Q: What does GGA-PBEsol give for Al5InP6 [Cm] (remark: doubtful)?
A: The mean electron mass is 0.32 m_e.

Task: estimate the optB86b-vdW result for WMo2S3Se3 [Cm] (remark: doubtful).
Answer: mean electron mass 0.59 m_e

Task: estimate the GGA-PBE result for LaYAl2O6 [R32].
Answer: mean electron mass 1.32 m_e

Q: What does revPBE+D3 give for ordered BeCd0.5Zn0.5Te2 [Cm]?
A: The mean electron mass is 0.17 m_e.

Q: What does r2SCAN meta-GGA give for TiGe2O6 [C222] (remark: doubtful)?
A: The mean electron mass is 2.20 m_e.

Task: estimate the RPBE result for GeBi2Te4 [R3m].
Answer: mean electron mass 0.12 m_e

Q: What does PBE+D2 give for a 2D form of 3R-MoS2 (1 monolayer)?
A: The mean electron mass is 0.48 m_e.

Q: What does GGA-PBEsol give for ordered MgS0.75Te0.125Se0.125 [Pm]?
A: The mean electron mass is 0.23 m_e.

Task: estimate the optB88-vdW result for ordered Si1.5Ge0.5CO2 [C2] (remark: doubtful).
Answer: mean electron mass 0.67 m_e

Q: What does r2SCAN meta-GGA give for BeZn2S3 [P3m1] (remark: doubtful)?
A: The mean electron mass is 0.24 m_e.

Task: estimate the r2SCAN meta-GGA result for ordered Sc0.6Ga0.2Al0.1In0.1N [Amm2].
Answer: mean electron mass 0.31 m_e

Q: What does DFT-LDA give for a 2D form of ordered WSe1.75S0.25 [R3m] (1 monolayer)?
A: The mean electron mass is 0.37 m_e.

Q: What does non-SCC DFTB+LJ (tight binding) give for BN [P-6m2] (remark: doubtful)?
A: The mean electron mass is 0.78 m_e.

Task: estimate the GGA-PBEsol result for ordered AlP0.5As0.5 [Cm] (remark: doubtful).
Answer: mean electron mass 0.31 m_e

Task: estimate the PW91 result for Pb5S4Se [C2/m] (remark: doubtful).
Answer: mean electron mass 0.14 m_e

Task: estimate the PBE+D3(BJ) result for Ge2SiCN4O2 [P1].
Answer: mean electron mass 0.58 m_e

Q: What does GGA-PBEsol give for InGaAl4As6 [C222]?
A: The mean electron mass is 0.08 m_e.

Q: What does LDA+U give for Na2CrO4 [Cmcm] (remark: doubtful)?
A: The mean electron mass is 3.39 m_e.

Q: What does vdW-DF-cx give for ordered Na5InSe3.5S0.5 [Pm]?
A: The mean electron mass is 0.24 m_e.

Task: estimate the GGA-PBEsol result for InGaO3 [R3c].
Answer: mean electron mass 0.16 m_e

Q: What does rev-vdW-DF2 give for CsAlS2 [C2/c]?
A: The mean electron mass is 0.32 m_e.

Q: What does GGA-PBE give for ordered SnZr0.5Ti0.5O3 [P4mm]?
A: The mean electron mass is 0.35 m_e.

Q: What does r²SCAN+D3(BJ) give for ordered Na1.75Li0.25Se [P-43m]?
A: The mean electron mass is 0.27 m_e.

Q: What does GGA-PBEsol give for LuScSiGeO7 [P1]?
A: The mean electron mass is 0.49 m_e.